Calculated properties

IrGaO4 (space group I41md, #109) was studied in DFT-PBEsol, where its ΔEf equals -1.3 eV atom⁻¹.

WRu2Pd (space group P4/mmm, #123) was studied in SevenNet-0 (machine-learned potential), where its ΔEf equals -0.1 eV atom⁻¹.

Al8In (space group I4/mmm, #139) was studied in PET-OMat-S (machine-learned potential), where its ΔEf equals 0.1 eV atom⁻¹.

Within DFT-r2SCAN, GaAlAs2 (space group Pmm2, #25) is found to have a ΔEf of -0.5 eV atom⁻¹.